r²SCAN+rVV10 run on La4SbPSe2 (P2/m) finished: σ_abs/V for a small spherical nanoparticle in water at λ = 400–700 nm = 9.9 μm²/μm³, σ_abs/V for a small spherical nanoparticle in water at λ = 700–1350 nm = 19 μm²/μm³
r²SCAN run on tetragonal IrTaV2 (P4_2/mmc, tetragonal) finished: σ_abs/V for a small spherical nanoparticle in water at λ = 400–700 nm = 10 μm²/μm³, σ_abs/V for a small spherical nanoparticle in water at λ = 700–1350 nm = 2.9 μm²/μm³
r²SCAN run on tetragonal Cu4GaSc5 (P4/mmm, tetragonal) finished: σ_abs/V for a small spherical nanoparticle in water at λ = 400–700 nm = 21 μm²/μm³, σ_abs/V for a small spherical nanoparticle in water at λ = 700–1350 nm = 9.2 μm²/μm³
r²SCAN run on rhombohedral Ca2Mg2Zn15 (R-3m, rhombohedral) finished: σ_abs/V for a small spherical nanoparticle in water at λ = 400–700 nm = 9.6 μm²/μm³, σ_abs/V for a small spherical nanoparticle in water at λ = 700–1350 nm = 3.5 μm²/μm³
r²SCAN run on monoclinic AgBa2GaZn6 (C2/m, monoclinic) finished: σ_abs/V for a small spherical nanoparticle in water at λ = 400–700 nm = 18 μm²/μm³, σ_abs/V for a small spherical nanoparticle in water at λ = 700–1350 nm = 5.0 μm²/μm³
r²SCAN run on cubic AgLaPtY (F-43m, cubic) finished: σ_abs/V for a small spherical nanoparticle in water at λ = 400–700 nm = 25 μm²/μm³, σ_abs/V for a small spherical nanoparticle in water at λ = 700–1350 nm = 9.2 μm²/μm³
r²SCAN+rVV10 run on rhombohedral CuIrSr2 (R3m, rhombohedral) finished: σ_abs/V for a small spherical nanoparticle in water at λ = 400–700 nm = 23 μm²/μm³, σ_abs/V for a small spherical nanoparticle in water at λ = 700–1350 nm = 9.5 μm²/μm³
r²SCAN run on monoclinic Ir5Nb6Ru (C2/m, monoclinic) finished: σ_abs/V for a small spherical nanoparticle in water at λ = 400–700 nm = 7.8 μm²/μm³, σ_abs/V for a small spherical nanoparticle in water at λ = 700–1350 nm = 6.5 μm²/μm³